O-site F complexed with a Ga vacancy defect (F_O–Vac_Ga) in β-Ga2O3 (Ga site with 4 O neighbours at a mean 1.84 Å and O site with 3 Ga neighbours at a mean 1.91 Å, magnetic moment 2 μ_B at q = 0 and 1 μ_B at q = -1) was studied in hybrid DFT (HSE06) (remark: the host also self-traps holes; such energies were too low in their lab check), where its vertical emission energy if radiative (hole capture at charge -1) equals 0.18 eV and its vertical photoionization energy (hole release from charge 0) equals 2.71 eV.
A substitutional Bi dopant complexed with an interstitial N atom (Bi_Si–N_i) in Si (total magnetization (μB): 1 for q = +1, 0 for q = 0) was studied in hybrid DFT (HSE06) (remark: such energies were too low in their lab check), where its vertical emission energy if radiative (electron capture at charge +1) equals 0.38 eV, its vertical photoionization energy (electron release from charge 0) equals 1.10 eV and its vertical photoionization energy (hole release from charge +1) equals 0.76 eV.
Within hybrid DFT (HSE06), Al on Hf's site next to a vacancy of O in monoclinic HfO2 (P21/c) (on the O site with 4 Hf neighbours at a mean 2.20 Å, net spin 1 μB at charge 0 and 0 μB at charge -1, in a metastable form at charge 0) (remark: the host also self-traps holes; such energies were too low in their lab check) is found to have a vertical emission energy if radiative (hole capture at charge -1) of 3.13 eV and a vertical photoionization energy (hole release from charge 0) of 5.14 eV.
La-site Cr (Cr_La) in hexagonal La2O3 (No. 164) (total spin moment of 4 μB in the -1 charge state and 5 μB in the -2 charge state, with a metastable structure in the -1 charge state) was studied in HISS (remark: one charge is never the lowest (negative U); the spin is unsure; the host also self-traps holes; such values missed their lab check), where its vertical emission energy if radiative (hole capture at charge -2) equals 3.44 eV.
Si-site Pt (Pt_Si) in 3C-SiC (No. 216) (total magnetization (μB): 1 for q = +1, 2 for q = 0) was studied in DD-r2SCAN (remark: the spin is unsure; such values missed their lab check), where its vertical emission energy if radiative (electron capture at charge +1) equals 0.97 eV, its vertical photoionization energy (electron release from charge 0) equals 1.56 eV, its vertical emission energy if radiative (hole capture at charge 0) equals 1.04 eV and its vertical photoionization energy (hole release from charge +1) equals 1.63 eV.
Ti-site Rh (Rh_Ti) in rutile (TiO2) (total magnetization (μB): 1 for q = 0, 0 for q = -1) was studied in hybrid DFT (HSE06) (remark: depends on the cell's size; such energies were too low in their lab check), where its vertical emission energy if radiative (electron capture at charge 0) equals 1.51 eV and its vertical photoionization energy (electron release from charge -1) equals 2.89 eV.
Zr-site Pt (Pt_Zr) in m-ZrO2 (total spin moment of 1 μB in the -1 charge state and 0 μB in the -2 charge state, with a metastable structure in the -2 charge state) was studied in HISS (remark: one charge is never the lowest (negative U); the host also self-traps holes; such values missed their lab check), where its vertical emission energy if radiative (hole capture at charge -2) equals 3.11 eV and its vertical photoionization energy (hole release from charge -1) equals 5.70 eV.
Al-site Ti complexed with an interstitial H atom (Ti_Al–H_i) in AlN (total magnetization (μB): 0 for q = 0, 1 for q = -1) was studied in DD-r2SCAN (remark: such values missed their lab check), where its vertical emission energy if radiative (electron capture at charge 0) equals 1.30 eV, its vertical photoionization energy (electron release from charge -1) equals 2.92 eV, its vertical emission energy if radiative (hole capture at charge -1) equals 3.73 eV and its vertical photoionization energy (hole release from charge 0) equals 5.34 eV.
Within hybrid DFT (HSE06), Al-site Ge complexed with an O vacancy defect (Ge_Al–Vac_O) in alpha-Al2O3 (No. 167) (total spin moment of 0 μB in the +3 charge state and 1 μB in the +2 charge state, with a metastable structure in the +2 charge state) (remark: one charge is never the lowest (negative U); the pair isn't bound at some charges; such energies were too low in their lab check) is found to have a vertical emission energy if radiative (electron capture at charge +3) of 3.68 eV, a vertical photoionization energy (electron release from charge +2) of 6.90 eV, a vertical emission energy if radiative (hole capture at charge +2) of 1.21 eV and a vertical photoionization energy (hole release from charge +3) of 4.43 eV.